Simulation summary

According to r2SCAN, N6 Sc1 Y5 [C2/m, monoclinic] has a field gradient Vzz (Sc) of -0.076 ×10²¹ V/m², a field gradient's asymmetry (Sc) of 0.04, a quadrupole coupling size (Sc) of 0.404 MHz and a highest NQR line (Sc) of 0.086 MHz.